{"compound": "clean RuAl(110) surface", "system": "surface Ru atom (bonded to 6 Al and 4 Ru, and to 2 C of the adsorbate; 0.2 Å above the adsorbate-free surface's top heavy atom; one of 2 alike) beside intact adsorbed Cr(CO)6, coverage 1.00 × 10¹⁴ cm⁻²", "method": "r2SCAN ΔSCF on r2SCAN+rVV10 geometries", "remark": "its lab check passed, but had no case like this; at best metastable, as a reacted form is lower", "core-level Ru 3d5/2 binding-energy shift (relative to the substrate's own line) [eV]": 0.53, "initial-state part of the Ru 3d5/2 shift (relative to the substrate's own line) [eV]": 0.46, "final-state (screening) part of the Ru 3d5/2 shift (relative to the substrate's own line) [eV]": 0.07}